r2SCAN+rVV10 gives Mo₂Te₃ (C2/c) an E_f of -0.24 eV/atom. DFT (r2SCAN) predicts that the (10-11) surface of Ti2AlN (P63/mmc) (another cut) has an E_surf of 2.14 J/m^2.